* As2 Ga6 In6 O23 [P321]: r2SCAN+rVV10 bulk modulus 129 GPa
* K1 N5 Zr4 [R-3m]: DFT-r2SCAN bulk modulus 171 GPa
* Bi3 Na1 O8 [C2/m]: r2SCAN+rVV10 bulk modulus 106 GPa
* O7 Sb1 Y3 [Cmcm]: DFT-r2SCAN bulk modulus 170 GPa
* I5 Rb1 Sr2 [I4/mcm]: DFT-PBEsol bulk modulus 15 GPa
* Os2 Re2 Y1 Zr1 [P3m1]: DFT-r2SCAN bulk modulus 242 GPa
* α-Cr2O3: r2SCAN+U bulk modulus 233 GPa [experiment: bulk modulus = 238 GPa (corundum type, Birch-Murnaghan fit, K' fixed at 4)]
* Co2 Ni3 Pt6 [I4/mmm]: DFT-PBEsol bulk modulus 255 GPa